* tetragonal La₂Ni₄SnAs₃ (space group #115): r2SCAN imaginary part of the interband dielectric function at 0.5 eV 53, imaginary part of the interband dielectric function at 0.75 eV 32, imaginary part of the interband dielectric function at 1 eV 19, imaginary part of the interband dielectric function at 1.25 eV 19, imaginary part of the interband dielectric function at 1.5 eV 16, imaginary part of the interband dielectric function at 2 eV 14
* Nb13V3 (space group Amm2): r2SCAN average volume per atom 17 Å^3/atom
* monoclinic Sr₂CaMoO₆ (space group #12): r2SCAN + spin-orbit coupling valence-band spin-splitting energy 0.00 meV, valence-band spin-splitting constant 0.00 eV Å, magnitude of the conduction-band spin splitting 0.00 meV, conduction-band spin-splitting coefficient α 0.00 eV Å
* triclinic C₁₂H₄₀As₂Mn₃N₈S₈ (space group #2): r2SCAN+rVV10 C11 33.7 GPa, C12 5.8 GPa, C13 12.9 GPa, C22 17.0 GPa, C23 13.1 GPa, C33 19.7 GPa
* orthorhombic V₂Ru (space group #63): r2SCAN electron occupation of the 3d subshell per vanadium atom 3.9, occupied V 3d band centre relative to E_F -2.19 eV, electron occupation of the 4d subshell per ruthenium atom 7.3, occupied Ru 4d band centre relative to E_F -3.52 eV
* orthorhombic Ra₂SrF₆ (space group #71): r2SCAN r²SCAN bandgap excluding SOC 6.67 eV
* Au4BiSb3 (space group Pm-3m): HSE06 bandgap calculated with spin–orbit coupling (SOC) 0.00 eV
* Ca2IrZn3Ge4 (space group P-4m2): r2SCAN optical absorption per unit volume of a small spherical particle in water between 400 and 700 nm 18 μm²/μm³, optical absorption per unit volume of a small spherical particle in water between 700 and 1350 nm 5.0 μm²/μm³